Computed values

According to DFT-PBE, Ir11Ni [P-6m2] (at 2 GPa) has a lattice constant a of 2.731 Å, a lattice constant c of 26.42 Å, a density of 21.15 g/cm³, a mean distance to the nearest neighbour of 2.693 Å, a shortest distance from Ir to its first shell of neighbours of 2.589 Å and a longest distance from Ir to its first shell of neighbours of 2.739 Å.
At the DFT-PBE level, GeSi<sub>2</sub>N<sub>4</sub> [P2<sub>1</sub>/m] (+0.8% biaxial strain in the (001) plane) shows a lattice constant a of 7.852 Å, a lattice constant b of 3.006 Å, a lattice constant c of 7.800 Å, a density of 3.849 g/cm³, a mean distance to the nearest neighbour of 1.760 Å and a shortest distance from N to its first shell of neighbours of 1.740 Å.
At the PBE+U level, Al<sub>6</sub>AgEu<sub>2</sub>Si<sub>4</sub> [R-3m] shows a lattice constant a of 4.206 Å and a lattice constant c of 54.38 Å.
Experiment gives unstrained TiO2 (rutile, P42/mnm) a density of 4.28 g/cm³. Experiment gives unstrained TiO2 (tP6, P42/mnm) a = 4.59 Å. According to DFT-PBEsol, rutile TiO<sub>2</sub> (-1.2% biaxial strain in the (001) plane) has a lattice constant a of 4.539 Å, a lattice constant c of 2.967 Å, a density of 4.339 g/cm³, a mean distance to the nearest neighbour of 1.945 Å, a shortest distance from Ti to its first shell of neighbours of 1.945 Å and a longest distance from Ti to its first shell of neighbours of 1.952 Å.
According to DFT-PBE, BiAgGe<sub>2</sub>P<sub>4</sub> [I-4] has a lattice constant a of 5.994 Å, a lattice constant c of 10.70 Å, a density of 5.064 g/cm³, a mean distance to the nearest neighbour of 2.440 Å, a shortest distance from P to its first shell of neighbours of 2.361 Å and a longest distance from P to its first shell of neighbours of 2.807 Å.
When K2TiCl6 (Fm-3m) is measured, a = 9.78 Å (cubic) and the density is 2.4 g/cm³ (298 K). At the DFT-PBEsol level, vacancy-ordered double perovskite potassium hexachlorotitanate shows a lattice constant a of 9.716 Å, a density of 2.454 g/cm³ and a mean distance to the nearest neighbour of 2.578 Å.
At the DFT-r2SCAN level, Sn<sub>8</sub>Pb<sub>2</sub>Se<sub>5</sub>Te<sub>5</sub> [Cm] shows a lattice constant a of 32.02 Å, a lattice constant b of 4.394 Å, a lattice constant c of 8.968 Å, a density of 6.415 g/cm³, a mean distance to the nearest neighbour of 2.932 Å and a β of the conventional cell of 100.4 °.
At the DFT-PBEsol level, ZnMgO<sub>2</sub> [P3m1] (+2% uniaxial strain along [0001]) shows a lattice constant a of 3.242 Å, a lattice constant c of 15.71 Å, a density of 4.240 g/cm³, a mean distance to the nearest neighbour of 1.974 Å, a shortest distance from O to its first shell of neighbours of 1.963 Å and a longest distance from O to its first shell of neighbours of 1.995 Å.
At the DFT-PBE level, Co<sub>3</sub>Ta<sub>2</sub>Ti [P-3] shows a lattice constant a of 7.187 Å and a lattice constant c of 5.591 Å.
At the r2SCAN+rVV10 level, MgSn<sub>5</sub>O<sub>6</sub> [P4mm] shows a lattice constant a of 3.819 Å, a lattice constant c of 14.23 Å, a density of 5.710 g/cm³ and a mean distance to the nearest neighbour of 2.154 Å.
According to DFT-PBEsol, Pt<sub>4</sub>ZrY [F-43m] (at 5 GPa) has a lattice constant a of 7.456 Å, a density of 15.39 g/cm³, a mean distance to the nearest neighbour of 2.786 Å, a shortest distance from Zr to its first shell of neighbours of 3.091 Å, a longest distance from Zr to its first shell of neighbours of 3.229 Å and a change in volume of -2.294 %.
According to DFT-r2SCAN, AlGaInP<sub>3</sub> [Cm] (-0.8% biaxial strain in the (100) plane) has a lattice constant a of 13.17 Å, a lattice constant b of 3.925 Å, a lattice constant c of 5.567 Å, a density of 3.875 g/cm³, a mean distance to the nearest neighbour of 2.385 Å and a shortest distance from P to its first shell of neighbours of 2.356 Å.